Ga5NPAs3 (Cm) by HSE06 → hole effective mass m<sub>h</sub>* harmonically averaged over directions 0.146 m₀